Compound  Space group  System  Theory  Result
SnSi₂C₃  I4̄m2, #119  -  DFT-PBEsol  hole effective mass m_h* harmonically averaged over directions 0.436 m_0
BeCd₂HgTe₄  Pm, #6  -1.5% (010) biaxial strain  DFT-PBE  hole effective mass m_h* harmonically averaged over directions 0.162 m_0; E_strain 3.560 meV per atom; mean in-plane stress σ_∥ (positive = tensile) -1.110 GPa